crystal; space group; case; theory; remark; result
second transition state in the aqueous oxidation of the Ge-Si bond of GeH(SiH3)(OH)-SiH3 (a cluster model of SiGe) by H2O2 with F⁻; -; "3 further explicit waters, etchant at 1 mol/L, its parts already together, multistep oxidation; at this point: 2 H transfers"; ωB97M-V/SMD//B3LYP-D4; -; "Ge-Si WBO (bond to leaving group) 0.89; intrinsic atomic orbital partial charge on the central germanium atom 0.39 e; q_IAO(leaving Si) 0.60 e"
Ru(0001) (clean); -; "band of the umbrella of CH3 bonded to two Ru (mixed with the antisymmetric deformation of CH3 bonded to two Ru; one mode per cell) at the reacting site after the step AlMe3 → AlMe2* + Me*, lateral cell size 1.0 nm²"; rev-vdW-DF2; "not checked against measurements; the product may have lower forms"; per-cell infrared absorption intensity for light polarized normal to the surface 2.8 km/mol
In-Ga-Zn oxide (amorphous, 3:2:1 metal atomic ratio); -; "In atom (bonded to 4 O; to 5 O without the defect; 3.29 Å from the defect) at interstitial H (charge -1; as H on metal; nearest metals Zn at 1.7 Å, In at 2.0 Å, Ga at 3.0 Å, In at 3.3 Å and Zn at 3.4 Å)"; r2SCAN; "not checked against measurements; a learned potential made the glass; usually not the lowest form at this charge; includes a lasting rearrangement of the glass; without the cell's charged background, about 0.2 eV higher per unit of positive charge; with the core hole its sign may differ"; "initial-state In 1s core-level binding energy shift relative to the In average in the defect-free film 0.26 eV; initial-state contribution to the In 1s binding energy shift, referenced to the same atom with no defect present 0.04 eV"
a-InGaZnO4 with 6.9 surface OH sites per nm²; -; "band of the Ga-O stretch of O bonded to Ga and Si (mixed with the Si-O stretch of O bonded to Ga and Si; 2 modes per cell) at the reacting site after the step O-H* + O-SiH2(NEt2)* → (O)2SiH2* + HNEt2 (earlier: SiH2(NEt2)2 binds at O-H and loses NEt2 as HNEt2), lateral cell size 1.2 nm²"; r2SCAN+rVV10; "not checked against measurements; one small patch, and a learned potential made the glass; the product may have lower forms"; per-cell infrared absorption intensity for light polarized normal to the surface 12 km/mol
dimerized Ge(100)-(2×1), θ(H) = 1 ML, one H on every dimer atom; -; reaction Ge-H* + SiH2(NEt2)2 → Ge-NEt2* + SiH3(NEt2) (ligand's swap with surface hydrogen), 1.28 nm² slab cell; HSE06-D3(BJ)//r2SCAN+rVV10; not checked against measurements; "binding energy before reaction (negative if bound) -0.82 eV; reaction energy from separated reactants to separated products 0.46 eV; reaction energy from separated reactants to adsorbed products, before desorption -0.18 eV; energy of desorption of the gaseous product 0.63 eV"
interstitial Cl in non-crystalline Ga-Zn oxide of metal ratio Ga:Zn = 1:1; -; site where it relaxes to chloride at q = -1, with Cl–Zn bonds of 2.34 and 2.34 Å, Fermi level at the CBM, referenced to ½Cl2; HSE06; "a learned potential made the glass; not checked against measurements; one site in one model"; energy required to form the defect in charge state -1 -1.13 eV
GaAs (F-43m) with Ca on 1.56% of the Ga sites (3.4×10²⁰ cm⁻³); -; periodic array of neutral dopants, at the undoped r2SCAN lattice, no spin-orbit coupling; LAK on r2SCAN geometries; the same calculation in HSE06 missed its lab check; "calculated Eg(charged) − Eg(neutral) for the undoped host with as many holes in jellium 0.000 eV; increase in the optical gap ΔEg,opt (undoped host, equal hole density in jellium) 0.281 eV; hole optical mass in the jellium-doped pure host at equal carrier density 0.411 m0; unscreened plasma frequency ħω_p (undoped host, same hole density, compensating jellium) 1.07 eV"
NiAl; Pm-3m; in uniaxial strain normal to (110), lateral lattice held; RPBE; past the first instability in r2SCAN; "true stress at 12% tensile strain 20.7 GPa; true stress at 15% tensile strain 22.8 GPa; true stress at 18% tensile strain 24.0 GPa; true stress at 21% tensile strain 24.3 GPa; true stress at 24% tensile strain 23.8 GPa"
amorphous indium gallium oxide with an atomic In:Ga ratio of 1:5; -; "O atom (bonded to 3 Ga; 3.16 Å from the defect) (the higher in shift of 2 such) at interstitial H (charge -1; as a hydroxyl; nearest metals Ga at 2.3 Å, Ga at 2.8 Å, Ga at 2.8 Å, Ga at 2.8 Å and Ga at 3.2 Å)"; r2SCAN; "not checked against measurements; a learned potential made the glass; the structure isn't a minimum in HSE06; metals trap two of the electrons, and in HSE06 such forms are almost never as stable as charge +1; without the cell's charged background, about 0.2 eV higher per unit of positive charge; with the core hole its sign may differ"; "initial-state O 1s core-level binding energy shift relative to the O average in the defect-free film 0.06 eV; initial-state contribution to the O 1s binding energy shift, referenced to the same atom with no defect present -0.14 eV"
the aqueous cleavage of the Sn-O bond of SnF3-OSn(OH)3 (a cluster model of SnO2) by HCl; -; 3 further explicit waters, etchant at 1 mol/L, its parts already together, a path on which the metal first binds the new group; LC-ωPBE-D3(BJ)/SMD//B3LYP-D4; "this method missed its lab check; the metal has fewer neighbors than in many solids, so may react far more easily than its film; the metal may hold too few waters; ωB97M-V's barriers on metals are below measured ones; forms with a further bridge, which can be much lower, were left out"; "effective activation Gibbs energy at 25 °C (maximum rise above the lowest preceding minimum, reactants included) 68.6 kJ mol⁻¹; log₁₀(k_TST/s⁻¹) per bond (25 °C, [preassociated etchant] = 1 M) 0.8"
bare TiN(100); -; band of the C-H stretch of CH3 bonded to Si (2 modes per cell) at the reacting site after the step SiMe3Cl → SiMe3* + Cl*, 1.2 nm² cell; rev-vdW-DF2; the product may have lower forms; average bond length for the stretching mode 1.106 Å
gaseous SnF2Br2; -; name: dibromodifluorotin; G0W0@ωB97X-D3(BJ)//ωB97X-D3(BJ); not checked against measurements; "negative of the energy of occupied level 8 relative to vacuum, counted from the highest, degenerate levels grouped 18.3 eV; negative of the energy of occupied level 9 relative to vacuum, counted from the highest, degenerate levels grouped 25.3 eV; negative of the energy of occupied level 10 relative to vacuum, counted from the highest, degenerate levels grouped 36.1 eV"
dissociation of adsorbed SiHCl3 into adsorbed SiCl3 and adsorbed H on the Si-terminated (011) surface of IrSi (b < a < c setting) precovered with 19.1 Ir per nm²; -; simulation cell of 1.57 nm² in the surface plane; harmonic transition-state theory on rev-vdW-DF2; "this method missed its lab check on clean surfaces' barriers; may be too fast, as any rise to the separated fragments isn't counted; further bonds break past the saddle"; common logarithm of the reaction probability per molecule striking the surface from the gas at 300 °C -0.6
HCHO* → CH2* + O* on Cp-precovered Rh(111) (1.9 Cp/nm²); -; simulation cell of 1.57 nm² in the surface plane; harmonic transition-state theory on rev-vdW-DF2; this method missed its lab check on clean surfaces' barriers; "log₁₀ of the forward rate constant kf (s⁻¹) at 200 °C 2.1; log₁₀ of the forward rate constant kf (s⁻¹) at 300 °C 4.0; log₁₀ of the forward rate constant kf (s⁻¹) at 400 °C 5.4; log10(k_rev/s⁻¹) at 300 °C, per site at unit coverages 0.8"
α-Al2O3; R-3c; interstitial Pt, net spin 0 μB at charge +4 and 1 μB at charge +3; r2SCAN; "the same atoms are lower as another defect; an unsure charge correction; such energies were too low in their lab check"; "vertical emission energy for recombination of a conduction band electron with the defect in charge state +4 4.04 eV; vertical absorption energy for exciting a valence band electron to the defect at charge +4 3.11 eV"
bare (001) surface of C54-TiSi2; -; "surface Si atom (bonded to 3 Si and 4 Ti, and to Al of the adsorbate; 0.5 Å below the adsorbate-free surface's top heavy atom) beside reacted AlMeCl2 (inserted into a surface bond), θ = 0.64 nm⁻²"; PBEsol ΔSCF on r2SCAN+rVV10 geometries; "its lab check passed, but had no case like this; the thin slab distorts; the surface is metastable, as it has a lower form; other products may be lower"; "Si 2p3/2 BE (vs. EF, one-point calibration to experiment) 99.24 eV; Si 2p3/2 chemical shift referenced to the substrate's own Si 2p3/2 line 0.08 eV"
adsorbed H2 on Si-terminated Mo3Si(110) carrying 17.7 pre-adsorbed H per nm²; -; simulation cell of 1.35 nm² in the surface plane; r2SCAN+rVV10//rev-vdW-DF2; "the same calculation in rev-vdW-DF2 missed its lab check on clean surfaces; an adsorbed state may be short-lived; the search may have missed a lower arrangement of the layer"; "adsorption energy (negative values indicate binding) -0.37 eV; coverage-induced change in adsorption energy from the clean surface (positive if weaker) 0.08 eV"
amorphous Ga-Zn oxide (Ga:Zn = 5:1); -; "Ga atom (with a share of the trapped electrons; neighbours O at 1.91, 1.92, 2.10 and 2.17 Å; nearest metal Ga at 2.40 Å; 4.66 Å from the defect) at interstitial H (charge -1; as a hydroxyl; nearest metals Ga at 2.3 Å, Ga at 2.4 Å, Ga at 2.4 Å, Zn at 2.7 Å and Ga at 3.1 Å)"; r2SCAN; "not checked against measurements; a learned potential made the glass; metals trap two of the electrons; includes a lasting rearrangement of the glass; without the cell's charged background, about 0.2 eV higher per unit of positive charge; with the core hole its sign may differ"; "initial-state Ga 1s core-level binding energy shift relative to the Ga average in the defect-free film -0.04 eV; initial-state contribution to the Ga 1s binding energy shift, referenced to the same atom with no defect present -0.66 eV"
reaction [Sc(C6H4O2)(H2O)4]⁺ + C6H4O2²⁻ ⇌ [Sc(C6H4O2)2(H2O)2]⁻ + 2 H2O in aqueous solution; -; ligand, in any protonation state: catecholate; PBE0-D3(BJ)/SMD//B3LYP-D4 with no outer waters; "the same calculation in ωB97M-V/SMD missed its lab check; the method's mean absolute error on like measurements is 10.0 log units"; log K for binding at 25 °C 26.9
thermal ALD of W on W(110) from WOF4, then NH3, then H2; -; doses: 10 Pa for 2 s then 100 Pa for 10 s then 100 Pa for 10 s, with 5 s purges; a mean-field microkinetic model on rev-vdW-DF2 (worse than guessing on published processes); "this model missed its lab check; saturation is unsure, as dense layers rebuild the surface; no growth of W; that may be false, as this functional puts deposition too far uphill"; "net areal density of W atoms added per cycle at 100 °C 0.00 atoms/nm²; net areal density of W atoms added per cycle at 200 °C 0.00 atoms/nm²; net areal density of W atoms added per cycle at 300 °C 0.00 atoms/nm²; net areal density of W atoms added per cycle at 400 °C 0.0092 atoms/nm²"
amorphous Si3N4 with 4.3 NH2 and 4.3 NH per nm²; -; etch step (*N)3SiF + HF(g) → (*N)2SiF2 + *NH (HF breaking the Si-N back bond, with a neighbouring group of the surface as the proton's relay), at the Si that starts bonded to F at 1.61, N at 1.74, N at 1.74 and N at 1.75 Å, whose 1.74 Å bond breaks, 1.16 nm² cell; rev-vdW-DF2//r2SCAN+rVV10; "r2SCAN+rVV10 missed its lab check on barriers; a higher saddle may lie on the way; a proton is already shared or passed in the adsorbed state; its edge-sharing tetrahedra may be unusually reactive; one patch of a glass that a learned potential made; one site of one small amorphous model; the saddle covers only a later part of the step; the surface is metastable, as it has a lower form"; activation energy Ea with respect to the adsorbed reactant state 2.00 eV
amorphous HfO2 with 6.7 F/nm²; -; etch step *HfF5 + HF(g) → *HfF5-F + H (on 1 O) (HF splitting its H-F bond), at a site where one Hf atom starts bonded to F at 1.89, F at 2.06, F at 2.09, F at 2.15, F at 2.16, O at 1.96 Å, 1.19 nm² cell; transition-state theory on RPBE//r2SCAN+rVV10; "not checked against measurements; one patch of a glass that a learned potential made; one site of one small amorphous model; the surface is metastable, as it has a lower form"; "log10 of the reaction rate per free site (s⁻¹) from the gas at 1 Torr and 25 °C -1.4; log10 of the reaction rate per free site (s⁻¹) from the gas at 1 Torr and 250 °C 0.1; log10 of the reaction rate per free site (s⁻¹) from the gas at 1 Torr and 600 °C 1.0; log10 k_ads→TS (s⁻¹) at 25 °C, adsorbed state as reactant 6.7"
bare Mo(110); -; "surface Mo atom (bonded to 10 Mo, and to 2 C and Co of the adsorbate; 0.1 Å below the adsorbate-free surface's top heavy atom; one of 2 alike) beside the adsorbed product of the step CCTBA → CO* + C11H10Co2O5* (CCTBA dissociates at its Co-C bond), coverage 0.89 per nm²"; r2SCAN+rVV10; the product may have lower forms; "shortest Mo–Mo bond length 2.59 Å; maximum bond distance r_max(Mo–Mo) 3.18 Å; smallest r(Mo–C) to the adsorbed species 2.11 Å; largest Mo(surface)–C(adsorbate) bond distance 2.32 Å; interatomic distance of the Mo-Co bond (substrate to adsorbate) 2.46 Å"
In-Ga-Zn oxide (amorphous, 2:1:2 metal atomic ratio); -; "O atom (bonded to 3 In and 1 Zn; 2.97 Å from the defect) at interstitial H (charge -1; as a hydroxyl; nearest metals In at 2.7 Å, Zn at 2.7 Å, Zn at 2.7 Å, Ga at 2.9 Å and Zn at 3.0 Å)"; LAK on r2SCAN geometries; "such values missed their lab check; a learned potential made the glass; metals trap two of the electrons, and in HSE06 such forms are almost never as stable as charge +1; includes a lasting rearrangement of the glass"; ¹⁷O quadrupolar coupling constant C_Q 3.99 MHz
hexagonal La2O3; P-3m1; Ge on La's site next to Ge on La's site, charge +1, spin 1/2, about C1 symmetry, nucleus: O with 5 La at 2.42 to 2.82 Å, 3.31 Å from the atom with the most spin, mean of 2 alike; HSE06; this charge is never the stable one; "isotropic hyperfine interaction with the oxygen-17 nucleus -10.2 MHz; uniaxial hyperfine constant b of the oxygen-17 nucleus (A∥ = a + 2b) -3.70 MHz; CQ(¹⁷O) 1.24 MHz; electric field gradient asymmetry parameter 0.16; spin density integrated over the atom's Voronoi cell 0.030 electrons; s-orbital spin population in the atom's PAW sphere 0.001 electrons"
O vacancy near the amorphous La2O3/amorphous HfO2 interface; -; z = 1.5 Å into a-La2O3 (z = 0 at interface 2), bonding neighbors: 1 Hf, 2 La; TASK; "one site in one model; shallow levels aren't counted; a lower structure may be missing"; "stable charge state at the a-La2O3 VBM 2 e; charge state of lowest formation energy at the conduction band minimum of amorphous La2O3 0.00 e"
IrCp(CO)2 adsorbed on Ir(111) precovered with 1.2 (Cp) per nm²; -; 1.61 nm² cell; r2SCAN+rVV10//rev-vdW-DF2; "the same calculation in rev-vdW-DF2 missed its lab check on clean surfaces; an adsorbate's ring lies on the surface, and has nearly left its metal"; "adsorption energy (negative values indicate binding) -3.83 eV; coverage-induced change in adsorption energy from the clean surface (positive if weaker) 0.25 eV"
amorphous SiO2 with 2.1 OSiMe3 and 2.1 OH per nm²; -; "O atom (in C4H8O; bonded to C, and to Si of the surface) of reacted butanal (turned into C5H11O (with CH3 from the slab, on Si)), coverage 0.69 per nm²"; r2SCAN ΔSCF on r2SCAN+rVV10 geometries; "not checked against measurements; one small patch, and a learned potential made the glass; the surface is metastable, as it has a lower form; other products may be lower"; "core-level O 1s binding-energy shift (relative to O bonded to C in gaseous butanal) -1.66 eV; initial-state part of the O 1s shift (relative to O bonded to C in gaseous butanal) -0.47 eV; final-state (screening) part of the O 1s shift (relative to O bonded to C in gaseous butanal) -1.19 eV"
amorphous La2O3 with one added Ir atom; -; defect charge +2, EF at mid-gap, mean over cells (lowest-energy site in each); DD-PBE0 on r2SCAN geometries; "not checked against measurements; a learned potential made the glass; the glass settled further in some cells"; solution energy relative to a free Ir atom -5.41 eV
amorphous indium zinc oxide with an atomic In:Zn ratio of 2:1; -; "In atom (with a share of the trapped electrons; neighbours O at 2.10, 2.10 and 2.34 Å; H at 2.39 Å; nearest metal In at 2.78 Å; 1.41 Å from the defect) at an O vacancy holding one H (charge -1; as H on metal; the missing O was bonded to 2 In and 1 Zn; nearest metals In at 1.4 Å, In at 2.0 Å, Zn at 3.1 Å, Zn at 3.2 Å and In at 3.7 Å)"; LAK on r2SCAN geometries; "such values missed their lab check, which had only other elements; a learned potential made the glass; metals trap two of the electrons, and in HSE06 such forms are almost never as stable as charge +1; includes a lasting rearrangement of the glass"; "¹¹⁵In C_Q 319 MHz; quadrupolar asymmetry parameter ηQ 0.81"
the gas-phase dissociation TePh2⁺ → TePh + Ph⁺; -; -; ωB97M-V//ωB97X-D3(BJ); not checked against measurements; D(0 K) 3.40 eV
amorphous indium gallium oxide with an atomic In:Ga ratio of 2:1; -; "In atom (bonded to 5 O; 3.21 Å from the defect) at an O vacancy holding two H (charge +2; as one H on metal and a hydroxyl; the missing O was bonded to 1 In and 2 Ga; nearest metals Ga at 1.8 Å, Ga at 2.0 Å, In at 2.6 Å, In at 3.3 Å and In at 3.3 Å)"; HSE06 on r2SCAN geometries; "such values missed their lab check, which had only other elements; a learned potential made the glass; includes a lasting rearrangement of the glass"; ¹¹⁵In C_Q 158 MHz